DFT results

compound & space group & theory & SOC-corrected r2SCAN band gap [eV] \\
\hline
Ag1 O8 Sc1 W2 & P1 & r2SCAN + SOC & 2.21 \\
Ca4 Ge1 P4 & P4$_2$/nmc & r2SCAN + SOC & 0.41 \\